Computed values

| Formula | System | Method | Remark | Shortest Ga-O distance from the solute [Å] | Shortest Ga-Cu distance from the solute [Å] | q_Bader of the Ga solute [e] | Ga solute Voronoi volume [Å³] |
|---|---|---|---|---|---|---|---|
| interfacial Ga in the Cu(111)/SiO2(0001) coincidence interface (crystalline SiO2, α-quartz structure, O-terminated) | lowest-energy site, one solute atom per 0.66 nm², 4:1 surface unit cell match, twist angle 0°, SiO2 strain 2.8% and 2.8% | r²SCAN | an idealized interface, with no sites tried inside the SiO2 | 1.79 | 2.29 | 1.21 | 13.1 |